Simulation summary

C2CdMgSc6 in Fm-3m by SCAN (remark: doubtful: it includes the strain energy of another functional's geometry) -> E_mix (ref. Sc3CdC and Sc3MgC, both Pm-3m) 11.46 meV/atom